Computed values

With r²SCAN on HSE06 geometries, we obtain for a substitutional tantalum impurity at the gallium site in gallium(III) arsenide (charge +1, spin 1/2, about D2d symmetry, nucleus: As with 4 Ga at 2.44 to 2.46 Å, 6.2 Å from the atom with the most spin, mean of 8 alike) (remark: the isotropic part lacks core polarization; in a test radical the isotropic part was over 25% off the all-electron value) an isotropic ⁷⁵As hyperfine coupling a of 7.31 MHz and an axial ⁷⁵As hyperfine coupling b (A∥ = a + 2b) of 0.88 MHz.
Calculations on As on O's site in bixbyite In2O3 (space group Ia-3) (charge +2, spin 1/2, about C1 symmetry, nucleus: As with 1 O at 1.79 Å and 3 In at 2.43 to 2.76 Å, part of the defect and with the most spin) with PBEsol on HSE06 geometries (remark: this charge is never the stable one; the isotropic part lacks core polarization; in a test radical the isotropic part was over 25% off the all-electron value) yield an isotropic ⁷⁵As hyperfine coupling a of -20.6 MHz and an axial ⁷⁵As hyperfine coupling b (A∥ = a + 2b) of 195 MHz.